r2SCAN on HSE06 geometries run on beta-Ga₂O₃ (space group C2/m), Ti_Ga–Zn_Ga center, charge +1, spin 1/2, on the Ga site with 4 O at a mean 1.84 Å and the Ga site with 6 O at a mean 2.00 Å, about C1 symmetry, nucleus: Ga with 4 O at 1.81 to 1.91 Å, 1.91 Å from the atom with the most spin finished: ⁶⁹Ga quadrupole coupling constant = 27.6 MHz, integrated spin magnetization in the atom's Voronoi volume = -0.006 electrons
PBEsol + Landauer transport run on Ag at the Σ3 (110) twist grain boundary in bcc Mo, substituting for Mo, 2.37 solute atoms per nm² (remark: the same calculation in r2SCAN missed its lab check on pure metals' clean boundaries; may not be converged) finished: RA_doped − RA_clean = 0.137 fΩ m², specific resistance = 0.878 fΩ m², mean electron reflectance = 51.2 %, area-normalised Landauer conductance, G/A = 0.5835 ×10¹⁵ S/m²
HSE06 on r2SCAN geometries run on amorphous 3:1:2 indium-gallium-zinc oxide, Zn atom (bonded to 5 O; 2.77 Å from the defect) at interstitial H (charge -1; as H on metal; nearest metals In at 1.9 Å, In at 2.0 Å, Zn at 2.3 Å, Zn at 2.8 Å and In at 3.2 Å) (remark: such values missed their lab check; a learned potential made the glass; usually not the lowest form at this charge) finished: ⁶⁷Zn quadrupole coupling C_Q (eQV_zz/h) = 27.6 MHz
a mean-field microkinetic model on rev-vdW-DF2 (worse than guessing on published processes) run on thermal Mo(CO)₆/SiH₄/H₂ ALD process for MoSi₂ on the Si-terminated (101̄1) face of hexagonal MoSi₂, doses: 10 Pa for 2 s then 100 Pa for 10 s then 100 Pa for 10 s, with 5 s purges (remark: this model missed its lab check; the model has no sink for the precursor's carbon, so any that stays limits growth; no growth of MoSi2; that may be false, as this functional puts deposition too far uphill) finished: net growth per cycle (GPC) of Mo at 400 °C = 0.00 atoms/nm², net growth per cycle (GPC) of Si at 400 °C = 0.00 atoms/nm²
binary-encounter-Bethe (BEB) theory on G0W0 levels//ωB97X-D3(BJ) run on gaseous GeCl3Br, name: bromotrichlorogermane (remark: not checked against measurements) finished: electron energy at which the ionization cross section peaks = 66 eV
r2SCAN+rVV10 run on slab model of the orthorhombic Pca21 Hf₀.₅Zr₀.₅O₂ (011) surface (free-standing, 8 cation layers), c as the polar axis, Hf layers alternating with Zr layers, 37 Å² surface cell with 3 H₂O added to each side and 1 H⁺ removed from the positive side and placed on the negative side (remark: not checked against measurements; the bare film is only metastable; some molecules are loosely bound and turn easily; sensitive to the arrangement of H) finished: ionization energy shift with respect to the bare film (referenced to the bulk band edge, average of both faces) = 0.12 eV
HSE06 ΔSCF run on m-phase HfO₂(001) on an amorphous SiO₂ layer, Si atom (bonded to 4 O at 1.61 to 1.65 Å; 2.6 Å from the defect's centre; 1.2 Å into the amorphous SiO2 from the interface) at an O vacancy (charge +2; 0.6 Å into the amorphous SiO2 from the interface) in a stack (remark: atoms' shifts narrowly missed their lab check; one small model of the interface; the frozen core made Si's shifts 12% too large in test molecules) finished: defect-induced shift in the Si 2p binding energy of the same atom = 1.47 eV
optB86b-vdW run on a bilayer of H-WSTe (Te-W-S from the bottom) on H-WSTe (S-W-Te from the bottom) in AbA CbC stacking, sites lettered from the bottom, anions in capitals (remark: not checked against measurements) finished: VBM relative to the vacuum level above = -5.897 eV, vacuum-aligned CBM (top-side vacuum reference) = -4.765 eV
ωB97X-D3(BJ) run on the gas-phase abstraction Rh(EtCp)(CO)2 + CH3 → Rh(cyclo[C(CH2CH2)CHCHCHCH])(CO)2 + CH4 finished: ΔS‡ (298 K, 1 bar, doublet path, vs. separated reactants) = -143.6 J/(mol K), zero-point energy correction to the activation enthalpy from separated reactants (doublet pathway) = -3.2 kJ/mol
PBEsol at r2SCAN's lattice run on zinc-blende SZn (space group F4̄3m), Ag_Zn–Hᵢ center, charge 0, C3v symmetry, local vibrational mode: the highest of 4, mainly a stretch of S-H finished: harmonic wavenumber for a supercell of 64 lattice sites with single-k-point sampling = 2191 cm^-1
DFT-r2SCAN run on amorphous 1:2:1 indium-gallium-zinc oxide, Zn atom (bonded to 4 O; 3.77 Å from the defect) at interstitial H (charge -1; as H on metal; nearest metals In at 1.7 Å, Ga at 1.8 Å, Ga at 2.5 Å, Zn at 3.1 Å and Ga at 3.4 Å) (remark: such values missed their lab check; a learned potential made the glass; usually not the lowest form at this charge; includes a lasting rearrangement of the glass) finished: ⁶⁷Zn quadrupole coupling C_Q (eQV_zz/h) = 25.2 MHz, EFG tensor asymmetry = 0.58
optB88-vdW//rev-vdW-DF2 run on elementary step AlH(CH₃)₂* → AlH(CH₃)* + CH₃* on IrAl(110) (Al/Ir termination) precovered with 7.8 Cl per nm², cell cross-section 1.02 nm^2 (remark: the same calculation in rev-vdW-DF2 missed its lab check on clean surfaces' barriers; the saddle has no imaginary mode on a rigid slab; the surface itself rearranges; the layer rearranges into a higher form than its reference, and a lower one may exist; the barrier may be too low, as DFT didn't follow the whole path; any barrier to entering the layer is left out) finished: apparent activation energy relative to the gas-phase reactant = -0.97 eV